First-principles data

r2SCAN+rVV10 gives the reaction C=C + HBr → C(Br)-CH of one molecule with one C=C bond in amorphous hydrogenated carbon (a-C:H) containing 36 at.% hydrogen (C96H54 model) (at one 1.35 Å bond picked for a low transition state, with the attacked C bonded to 1 H and 2 C, and the double bond's other C to 1 H and 2 C at angles of 118° and 125° to the bond) (remark: this method missed its lab check on reaction energies; the glass is a bond-switching model) a ΔGr (T = 25 °C, pi = 1 bar for every gas) of 0.41 eV, a ΔGr (T = 400 °C, pi = 1 bar for every gas) of 1.03 eV and a ΔGr (T = 900 °C, pi = 1 bar for every gas) of 1.85 eV.

r2SCAN+rVV10 gives the reaction Si-CH3 + CH3OH → Si-OCH3 + CH4 of one molecule with one Si-CH3 bond in amorphous carbon-doped silicon oxide (SiCOH) with a methyl/Si molar ratio of one third (represented by Si30C10O55H30) (one site picked for a low-lying TS, d(Si–C) = 1.84 Å, attacked Si bound to 3 O + 1 C, leaving C to 3 H + 1 Si, ∠Si–C–X = 110°, 111°, 112°) (remark: this method missed its lab check on reaction energies; the glass is a bond-switching model) a Gibbs free energy of reaction at 25 °C with the byproduct released to the gas phase and each gas at 1 bar of -1.27 eV, a Gibbs free energy of reaction at 400 °C with the byproduct released to the gas phase and each gas at 1 bar of -1.14 eV and a Gibbs free energy of reaction at 900 °C with the byproduct released to the gas phase and each gas at 1 bar of -0.97 eV.